Computed values

* HgZnTe2 in P3m1, +1% uniaxial strain along [0001]: DFT (LDA) (remark: doubtful: the gap is so narrow that the bands may be crossed or inverted) calculated direct gap E_g,dir 0.015 eV
* HgMgSe2 in Pm: HSE06@PBE calculated direct gap E_g,dir 1.340 eV